Simulation summary

| crystal | system | method | remark | result |
|---|---|---|---|---|
| aqueous cleavage of the Si-O bond of SiF3-OSi(CH3)3 (a cluster model of a silylated oxide or low-k film) by HF | 3 additional explicit H₂O, etchant at 1 mol L⁻¹, associative reaction path | ωB97M-V/SMD//B3LYP-D4 | this method missed its lab check | electronic energy of the reactant complex relative to the separated reactants -26.2 kJ/mol; electronic energy of the first transition state relative to the separated reactants (Si-F forms and 2 H transfers) -15.2 kJ/mol; electronic energy of the first intermediate relative to the separated reactants (adduct) -50.9 kJ/mol; electronic energy of the second transition state relative to the separated reactants (Si-O forms and 2 H transfers) -31.4 kJ/mol; electronic energy of the second intermediate relative to the separated reactants (adduct) -75.3 kJ/mol; electronic energy of the third transition state relative to the separated reactants (Si-O breaks and H transfer) -21.7 kJ/mol |
| silicon nitride wet-etch step in which aqueous H3O⁺ breaks the Si-N bond of the model cluster Si(NH2)2F-N(SiH3)2 by acid hydrolysis | 3 additional explicit H₂O, etchant at 1 mol L⁻¹, associative reaction path | ωB97M-V/SMD//B3LYP-D4 | this method missed its lab check | electronic energy of the reactant complex relative to the separated reactants -64.5 kJ/mol; electronic energy of the first transition state relative to the separated reactants (Si-O forms) -56.3 kJ/mol; electronic energy of the first intermediate relative to the separated reactants (adduct) -85.2 kJ/mol; electronic energy of the second transition state relative to the separated reactants (H transfer) -74.4 kJ/mol; electronic energy of the second intermediate relative to the separated reactants (adduct) -85.1 kJ/mol; electronic energy of the third transition state relative to the separated reactants (2 H transfers) -84.0 kJ/mol |
| the aqueous cleavage of the Si-O bond of Si(OH)2-O in the ring Si(OH)2O(SiH2O)4 (a cluster model of SiO2) by water (helped by H3PO4) | 3 further explicit waters, etchant at 1 mol/L, associative path | ωB97M-V/SMD//B3LYP-D4 | this method missed its lab check | electronic energy of the reactant complex relative to the separated reactants -53.1 kJ/mol; electronic energy of the first transition state relative to the separated reactants (Si-O forms) -3.5 kJ/mol; electronic energy of the first intermediate relative to the separated reactants (adduct) -26.5 kJ/mol; electronic energy of the second transition state relative to the separated reactants (H transfer) 11.3 kJ/mol; electronic energy of the second intermediate relative to the separated reactants (adduct) 8.2 kJ/mol; electronic energy of the third transition state relative to the separated reactants (Si-O breaks and H transfer) 19.3 kJ/mol |
| aqueous cleavage of the Hf-O bond of Hf(OH)3-OY(OH)2(H2O) (a cluster model of doped or mixed HfO2) by HF | with 3 extra explicit water molecules and 1 M etchant, route where the new group first attaches to the metal | ωB97M-V/SMD//B3LYP-D4 | this method missed its lab check; includes the metal's uptake of water; the metal may hold too few waters; forms with a further bridge, which can be much lower, were left out | electronic energy of the reactant complex relative to the separated reactants -192.8 kJ/mol; electronic energy of the first transition state relative to the separated reactants (Hf-F forms) -177.4 kJ/mol; electronic energy of the intermediate relative to the separated reactants (with the bond whole and a new group other than water on the metal) -224.9 kJ/mol; electronic energy of the second transition state relative to the separated reactants (Hf-O breaks) -164.2 kJ/mol; electronic energy of the product complex relative to the separated reactants -180.3 kJ/mol |
| cleavage of the Si-Cl bond in SiCl(OH)2-Cl by aqueous F⁻ | 3 additional explicit H₂O, etchant at 1 mol L⁻¹, associative reaction path | ωB97M-V/SMD//B3LYP-D4 | this method missed its lab check | electronic energy of the reactant complex relative to the separated reactants -68.4 kJ/mol; electronic energy of the first transition state relative to the separated reactants (Si-F forms) -48.1 kJ/mol; electronic energy of the intermediate relative to the separated reactants (adduct) -103.2 kJ/mol; electronic energy of the second transition state relative to the separated reactants (Si-Cl breaks) -99.6 kJ/mol; electronic energy of the product complex relative to the separated reactants -144.3 kJ/mol |
| aqueous cleavage of the Si-F bond of SiF3-F by HO2⁻ (keeping its O-O bond) | 3 additional explicit H₂O, etchant at 1 mol L⁻¹, associative reaction path | ωB97M-V/SMD//B3LYP-D4 | this method missed its lab check | electronic energy of the reactant complex relative to the separated reactants -16.7 kJ/mol; electronic energy of the first intermediate relative to the separated reactants (adduct) -145.7 kJ/mol; electronic energy of the second transition state relative to the separated reactants (Si-O forms) -134.0 kJ/mol; electronic energy of the second intermediate relative to the separated reactants (adduct) -156.0 kJ/mol; electronic energy of the third transition state relative to the separated reactants (3 H transfers) -121.3 kJ/mol; electronic energy of the third intermediate relative to the separated reactants (adduct) -154.2 kJ/mol |